Computed values

| crystal | space group | theory | magnetization M [μB per atom] |
|---|---|---|---|
| lead fluorosilicate (PbSiF6) | No. 132 | r2SCAN+rVV10 | 0.00 |
| PtAu3 | No. 139 | DFT (r2SCAN) | 0.00 |
| In5Te4Br | No. 139 | DFT (r2SCAN) | 0.00 |
| Ba3Bi4O12 | No. 25 | DFT (r2SCAN) | 0.00 |
| YPtH | Cmcm | DFT (r2SCAN) | 0.00 |
| BiSb3Te6 | No. 166 | r2SCAN+rVV10 | 0.00 |
| Zr3C2Cl2 | No. 164 | DFT (r2SCAN) | 0.00 |
| ordered In0.25Al0.75Sb | No. 121 | DFT (r2SCAN) | 0.00 |
| In4Bi3 | No. 220 | DFT (r2SCAN) | 0.00 |
| SnMo5O8 | No. 14 | DFT (r2SCAN) | 0.00 |
| ordered Mg0.2Zn0.8S | No. 156 | DFT (r2SCAN) | 0.00 |
| NaInBr2 | No. 141 | HSE06+D3 | 0.00 |